Simulation summary

tetragonal ScTi3As2 (space group #107), neutral As-on-Ti antisite defect (AsTi) (5-fold site), relative to the pure elements, supercell of 30 atoms by AM05 (remark: doubtful: it includes the strain energy of another functional's geometry) -> E_f 2.43 eV